DFT (LDA) gives a neutral Ag vacancy (V_{Ag}) in CuAgIn2S4 (P-4m2) (32 atoms per supercell, pure elements as reference) (remark: doubtful: it includes the strain energy of another functional's geometry) a defect formation energy of 0.8 eV.
SevenNet-l3i5 (machine-learned potential) predicts that a neutral O interstitial defect (O_{i}) in CaCN2 (R-3m) (32 atoms per supercell, pure elements as reference) has a defect formation energy of 0.4 eV.
DFT-PBEsol predicts that a neutral native Si interstitial (Si_{i}) in LaPt2Si2 (I4/mmm) (25 atoms per supercell, pure elements as reference) has a defect formation energy of 3.2 eV.
SevenNet-l3i5 (machine-learned potential) predicts that a neutral Sn vacancy (V_{Sn}) in antiperovskite Sc3SnC (35 atoms per supercell, pure elements as reference) has a defect formation energy of 2.6 eV.
SevenNet-0 (machine-learned potential) predicts that a neutral Pt vacancy (V_{Pt}) in a sheet of PtS2 (biaxially strained in plane by +2%, supercell of 36 atoms, sulfur-rich) has a defect formation energy of 1.8 eV.
DFT (LDA) predicts that a neutral Ga interstitial in LiGaAsI (R3m) (28-atom cell, from the pure elements) (remark: doubtful: it includes the strain energy of another functional's geometry) has a defect formation energy of 1.3 eV.
DFT-PBEsol gives a neutral In vacancy in CuPt-ordered InGaAs2 (R3m) (28-atom cell, from the pure elements) a defect formation energy of 2.9 eV.
rev-vdW-DF2 predicts that a neutral W vacancy (next to 5 S and 1 Se) in W3S4Se2 (Cm) (27-atom cell, from the pure elements) has a defect formation energy of 6.1 eV.
PET-OMat-S+D3(BJ) (machine-learned potential) gives a neutral N vacancy (site 3 of 4) in InAl3N4 (Cm) (32-atom cell, from the pure elements) a defect formation energy of 2.2 eV.
PET-MAD-S 1.6 (machine-learned potential) gives a neutral Sb-on-Al antisite (site 3 of 5) in Ga2Al5As5Sb2 (R3m) (42-atom cell, from the pure elements) a defect formation energy of 2.8 eV.
DFT-PBEsol gives a neutral O interstitial defect (O_{i}) in TiZrN2 (P4/mmm) (32 atoms per supercell, pure elements as reference) a defect formation energy of 0.0 eV.
DFT (LDA) predicts that a neutral F interstitial defect (F_{i}) in rutile GeO2 (germanium-rich, 24 atoms/cell) (remark: doubtful: it includes the strain energy of another functional's geometry) has a defect formation energy of 2.4 eV.